Zr<sub>3</sub>BN (Cmcm), (001) surface by r2SCAN meta-GGA => surface energy per unit area 2.12 J/m2
Ti2Si (P-62m), (10-11) surface by r2SCAN meta-GGA => surface energy per unit area 2.38 J/m2
Cu<sub>2</sub>ZnSiSe<sub>3</sub>S (Cm), (111) surface by r2SCAN meta-GGA => surface energy per unit area 0.48 J/m2
Co<sub>3</sub>Pb<sub>5</sub>Ge (C2/m), (001) surface by r2SCAN meta-GGA => surface energy per unit area 0.58 J/m2
CrGe<sub>2</sub> (P6<sub>2</sub>22), (22-43) surface, ISPIN = 1 by DFT (PBEsol) => surface energy per unit area 1.35 J/m2
Ra<sub>4</sub>SrHf<sub>5</sub>O<sub>15</sub> (R-3m), (01-18) surface by r2SCAN meta-GGA => surface energy per unit area 1.28 J/m2
CoSi4 (I4/mmm), (100) surface, no spin by r2SCAN meta-GGA => surface energy per unit area 1.29 J/m2
Be<sub>8</sub>Cd<sub>8</sub>Ge<sub>16</sub>BiP<sub>31</sub> (P1), (10-1) surface by r2SCAN meta-GGA (remark: may be polar) => surface energy per unit area 0.88 J/m2
C15 HfNi<sub>2</sub> (Fd-3m), (110) surface, ISPIN = 1 by DFT (PBEsol) => surface energy per unit area 2.46 J/m2
CuHg<sub>2</sub>AlTe<sub>4</sub> (Pmn2<sub>1</sub>), (110) surface by r2SCAN meta-GGA => surface energy per unit area 0.15 J/m2
ScCoAl (Cmcm), (001) surface by r2SCAN meta-GGA => surface energy per unit area 1.79 J/m2
Ag16Cu8NiO4(PO4)7 (P1), (10-1) surface by r2SCAN meta-GGA (remark: perhaps lowered by a distortion) => surface energy per unit area 0.47 J/m2
Ta8Sn (I4/mmm), (110) surface by DFT (PBEsol) => surface energy per unit area 2.13 J/m2
PbSeO<sub>4</sub> (P2<sub>1</sub>/c), (011) surface by r2SCAN+rVV10 => surface energy per unit area 0.41 J/m2
Hf₂AgN (P6₃/mmc, no. 194), (10-12) surface plane by r2SCAN meta-GGA => surface energy per unit area 1.85 J/m2
ordered Mg<sub>0.2</sub>Zn<sub>0.8</sub>Se (I-4), (100) surface by r2SCAN+rVV10 => surface energy per unit area 0.68 J/m2